crystal	space group	case	theory	remark	A(⁹¹Zr) principal value (smallest in magnitude) [MHz]	intermediate-magnitude principal value of the ⁹¹Zr hyperfine tensor [MHz]	largest-magnitude principal value of the ⁹¹Zr hyperfine tensor [MHz]
monoclinic ZrO2	P21/c	C on O's site, charge +2, spin 1, on the O site with 3 Zr at a mean 2.09 Å, about C1 symmetry, nucleus: Zr with 6 O at 2.09 to 2.26 Å and 1 C at 2.37 Å, 2.37 Å from the atom with the most spin	HSE06	this charge is never the stable one; the ground state is unsure; the isotropic part is numerically unsure by about 3 MHz; the isotropic part lacks core polarization	-30.3	-31.4	-50.2
HfZrO4 (hafnium zirconate)	Pc	interstitial nitrogen (N_i), polar orthorhombic phase, Hf and Zr in alternate (001) planes, charge +2, spin 1/2, about C1 symmetry, nucleus: Zr with 6 O at 2.06 to 2.25 Å and 1 N at 2.16 Å, 2.16 Å from the atom with the most spin	HSE06	the isotropic part is numerically unsure by about 3 MHz; the isotropic part lacks core polarization	4.59	5.98	6.41